Computed values

Ta<sub>3</sub>I<sub>7</sub> [Cmce]
functional: optB88-vdW//rev-vdW-DF2
remark: on a k-mesh that can miss the band edges
calculated band gap: 0.8 eV

polar orthorhombic (Pca21) Hf<sub>0.5</sub>Zr<sub>0.5</sub>O<sub>2</sub> with Ce on 6.25% of the cation sites, (001) film, in-plane biaxial strain +2%, a single quasi-random Hf<sub>15</sub>Zr<sub>15</sub>Ce<sub>2</sub>O<sub>64</sub> configuration
functional: HSE06 on r²SCAN+rVV10 geometries
remark: not checked against measurements
calculated band gap (counting any defect levels): 3.9 eV

Mg-doped antipolar orthorhombic Pbca Hf<sub>0.5</sub>Zr<sub>0.5</sub>O<sub>2</sub> with 6.25% Mg on the cation sites and 3.12% charge-compensating O vacancies on the O sites, 0 GPa, Hf<sub>15</sub>Zr<sub>15</sub>Mg<sub>2</sub>O<sub>62</sub> quasirandom supercell, single configuration
functional: r2SCAN
remark: not checked against measurements
calculated band gap (counting any defect levels): 4.3 eV

m-ZrO<sub>2</sub> (space group P21/c) with substitutional Ta at 6.25% of cation sites and N at 3.12% of anion sites, 0 GPa, Zr<sub>30</sub>Ta<sub>2</sub>O<sub>62</sub>N<sub>2</sub> quasirandom supercell, single configuration
functional: PBEsol
remark: not checked against measurements
calculated band gap (counting any defect levels): 3.3 eV

Pbca Hf<sub>0.5</sub>Zr<sub>0.5</sub>O<sub>2</sub> doped with W on 6.25% of cation sites, charge-compensated by vacancies on 3.12% of cation sites, 0 GPa, Zr<sub>15</sub>Hf<sub>14</sub>W<sub>2</sub>O<sub>64</sub> quasirandom supercell, single configuration
functional: r²SCAN+rVV10
remark: not checked against measurements
calculated band gap (counting any defect levels): 2.7 eV

anatase TiO2, (001) film clamped to the lattice of CaRuO3, space group I41/amd
functional: LDA
remark: not checked against measurements
calculated band gap: 2.0 eV

cation-codoped polar orthorhombic ZrO<sub>2</sub> containing Gd (3.12% of cation sites) and Ta (3.12% of cation sites), zero external stress, single Zr<sub>30</sub>GdTaO<sub>64</sub> SQS cell, lowest-lying free (unconstrained) switching path found, 32-f.u. cell
functional: HSE06 on r²SCAN+rVV10 geometries
remark: 4f levels left out
calculated band gap (at the transition state): 5.5 eV

polar orthorhombic HfO<sub>2</sub> (space group 29) with cation-site Ca at 3.12% and compensating O vacancies on 1.56% of the O sublattice, epitaxial constraint: polar phase (001), biaxial strain -1%, orientation of lowest energy for this phase, 1 SQS, Hf<sub>31</sub>CaO<sub>63</sub>
functional: HSE06 on r²SCAN+rVV10 geometries
remark: not checked against measurements
calculated band gap (counting any defect levels): 5.2 eV

anatase TiO<sub>2</sub> co-doped with 2 In and 2 Ta on Ti sites per 8 formula units, lowest in energy of the arrangements tried, relaxed to σ<sub>ij</sub> = 0, P-1 space group
functional: PBEsol
remark: not checked against measurements
calculated band gap: 2.3 eV

anatase TiO2 with 1 Bi for Ti and 1 interstitial H in 8 formula units, lowest arrangement found, stress-free, space group P1
functional: DD-PBE0 on r²SCAN+rVV10 geometries
remark: not checked against measurements
calculated band gap: 3.0 eV

Sc-doped wurtzite GaN with Sc on 41.7% of cation sites, (0001) film, ε<sub>xx</sub> = ε<sub>yy</sub> = +1%, single SQS cell (Ga<sub>28</sub>Sc<sub>20</sub>N<sub>48</sub>), lowest unconstrained switching pathway found, 48 f.u. switched
functional: HSE06 on r²SCAN+rVV10 geometries
calculated band gap (at the transition state): 3.4 eV

PbTiO<sub>3</sub> (perovskite), (001) film at +2% biaxial strain, space group Amm2
functional: PBEsol
remark: not checked against measurements
calculated band gap: 2.1 eV

sphalerite-type Zn<sub>0.67</sub>Mg<sub>0.33</sub>O with Be occupying 16.7% of the cation sublattice, 0 GPa, Zn<sub>24</sub>Mg<sub>16</sub>Be<sub>8</sub>O<sub>48</sub> quasirandom supercell, single configuration
functional: PBEsol
remark: the same calculation in HSE06 missed its lab check
calculated band gap (counting any defect levels): 1.9 eV

Be-substituted ZnO in the layered hexagonal phase, kept flat, with Be at 50% cation-site occupancy, 0 GPa, Zn<sub>24</sub>Be<sub>24</sub>O<sub>48</sub> quasirandom supercell, single configuration
functional: PBEsol
remark: the same calculation in HSE06 missed its lab check
calculated band gap (counting any defect levels): 2.4 eV

tetragonal (P42/nmc) ZrO2 with Gd on 12.5% of the cation sites and compensating vacancies on 3.12% of the O sites, clamped to the polar phase's (111) plane at 0% biaxial strain, in its own lowest orientation, one quasi-random Zr28Gd4O62 cell
functional: HSE06 on r²SCAN+rVV10 geometries
remark: not checked against measurements; the tetragonal cell is distorted, and is tetragonal only on average; 4f levels left out
calculated band gap (counting any defect levels): 5.5 eV

wurtzite Al0.83Sc0.17N with Gd on 2.08% of the cation sites, stress-free, one quasi-random Al39Sc8GdN48 cell
functional: HSE06 on r²SCAN+rVV10 geometries
remark: this method missed its lab check; 4f levels left out
calculated band gap (counting any defect levels): 5.0 eV

cation-codoped polar orthorhombic HfO<sub>2</sub> containing Y (6.25% of cation sites) and Ta (6.25% of cation sites), 0 GPa, Hf<sub>28</sub>Y<sub>2</sub>Ta<sub>2</sub>O<sub>64</sub> quasirandom supercell, single configuration
functional: r2SCAN
remark: not checked against measurements
calculated band gap (counting any defect levels): 4.2 eV

a (111) superlattice of perovskite SrTiO3 and SrHfO3, 2 and 2 cation planes in turn, stress-free, space group Pc
functional: HSE06 on r²SCAN+rVV10 geometries
remark: not checked against measurements
calculated band gap: 4.2 eV

HfO<sub>2</sub>:Y (6.25 cat%) in the monoclinic P21/c phase with compensating V_O on 1.56% of sites, epitaxial constraint: polar phase (111), biaxial strain +1%, orientation of lowest energy for this phase, 1 SQS, Hf<sub>30</sub>Y<sub>2</sub>O<sub>63</sub>
functional: r2SCAN
remark: not checked against measurements
calculated band gap (counting any defect levels): 4.0 eV

polar orthorhombic (Pca21) Hf<sub>0.5</sub>Zr<sub>0.5</sub>O<sub>2</sub> with Sn on 12.5% of the cation sites, zero stress, one Hf<sub>14</sub>Zr<sub>14</sub>Sn<sub>4</sub>O<sub>64</sub> SQS supercell, coherent switching path through the t-phase
functional: HSE06 on r²SCAN+rVV10 geometries
remark: the tetragonal structure is no minimum here, so the path may pass by others
calculated band gap (at the transition state): 5.3 eV

Sr-substituted ZnO in the layered hexagonal phase, kept flat, with Sr at 33.3% cation-site occupancy, 0 GPa, Zn<sub>32</sub>Sr<sub>16</sub>O<sub>48</sub> quasirandom supercell, single configuration
functional: LDA
remark: the same calculation in HSE06 missed its lab check
calculated band gap (counting any defect levels): 1.5 eV

cation-codoped polar orthorhombic ZrO<sub>2</sub> containing Sc (12.5% of cation sites) and Nb (12.5% of cation sites), zero stress, one Zr<sub>24</sub>Sc<sub>4</sub>Nb<sub>4</sub>O<sub>64</sub> SQS supercell, coherent switching path through the t-phase
functional: HSE06 on r²SCAN+rVV10 geometries
calculated band gap (at the transition state): 4.7 eV

a stack of MoS2, WS2 and MoS2 (bottom to top) in AbA CaC AbA stacking, sites lettered from the bottom, anions in capitals, strained to a common lattice
functional: HSE06 on r²SCAN+rVV10 geometries
remark: not checked against measurements
calculated band gap: 1.5 eV

sphalerite-type GaN with Er occupying 4.17% of the cation sublattice, 0 GPa, Ga<sub>46</sub>Er<sub>2</sub>N<sub>48</sub> quasirandom supercell, single configuration
functional: r2SCAN
remark: the same calculation in HSE06 missed its lab check; 4f levels left out
calculated band gap (counting any defect levels): 2.2 eV